{"formula": "the gas-phase reaction CH3CHCHN(CH3)CH3 → CH3N(CH3)CHCHCH2 + H", "xc": "optB88-vdW//PBE0-D3(BJ)", "remark": "not checked against measurements", "heat of reaction, ΔH, at 298 K [kJ mol⁻¹]": 336.8}
{"formula": "InGaZnO₄", "sg": "P2/m", "case": "Hᵢ–Oᵢ, Ga and Zn ordered in rows, charge +1, on the O site with 1 Ga at 1.94 Å and 3 In at 2.21 to 2.23 Å", "xc": "r2SCAN", "remark": "such values missed their lab check", "initial-state O 1s core-level binding energy shift relative to the pristine crystal for an atom 3.4 Å from the defect center [eV]": 0.19, "initial-state O 1s core-level binding energy shift relative to the pristine crystal for an atom 3.5 Å from the defect center [eV]": 0.80, "initial-state O 1s core-level binding energy shift relative to the pristine crystal for an atom 4.0 Å from the defect center [eV]": 0.19, "initial-state O 1s core-level binding energy shift relative to the pristine crystal for an atom 4.2 Å from the defect center [eV]": 0.60}
{"formula": "wurtzite ZnO", "case": "(0001) film at +3% biaxial strain, uniform polarization reversal through the layered hexagonal structure", "xc": "r2SCAN", "remark": "the same calculation in r2SCAN+rVV10 missed its lab check; real films switch at far lower fields", "intrinsic switching field from the maximum slope of the energy path, forward [MV/cm]": 15.6, "backward-switching intrinsic E_c, from the steepest gradient of the energy–polarization path [MV/cm]": 15.6}
{"formula": "Pd₁₆S₇", "sg": "I4̄3m", "case": "r2SCAN structure", "xc": "r2SCAN + SOC", "resistivity–mean free path product, constant-λ approximation [×10⁻¹⁶ Ω m²]": 29.7}